First-principles data

We ran Meep, on r2SCAN+rVV10 on BiMg3Li4 (Im-3m) and found that its image contrast of the mask's dense lines is 95.2 % and its mask ΔBF between two pitches is 20.5 nm.